{"formula": "Ta2MoCo", "sg": "P4/mmm", "xc": "EAM (force field)", "lowest zone-center optical phonon frequency (negative if imaginary) [cm-1]": 99.54}